compound & system & theory & remark & migration barrier into a neighboring Pd vacancy [eV] \\
\hline
Si at an Pd site in a-Pd80Si20 & averaged over the different sites & r2SCAN meta-GGA & not checked against measurements; a learned potential made the glass; only 2 sites gave a value; sites were chosen for an easy hop of the host's atom & 0.48 \\